DFT results

TaRh [P4/mmm] was studied in r2SCAN, where its bulk elastic modulus equals 257 GPa. The (201) facet of Ba₄Zn₅As₄O₃ [Pmna] was studied in r2SCAN, where its E_surf equals 0.70 J m⁻². The (001) facet of Ba₆Ca₂HgSe₃O₁₈ [Immm] was studied in r2SCAN, where its E_surf equals 0.87 J m⁻². CsAgPaSbSe₂ [Cmcm] was studied in HSE06, where its calculated E_g^dir equals 1.06 eV and its calculated electronic band gap E_g with SOC included equals 0.65 eV.